DFT results

[r2SCAN] SrCaMg2 [P4/mmm]: width of hyperbolic range = 0.00 eV, mean interband ε2 from 800 to 2500 nm = 12
[r2SCAN] Zr4PdZn [P4/mmm]: width of hyperbolic range = 0.00 eV, mean interband ε2 from 800 to 2500 nm = 38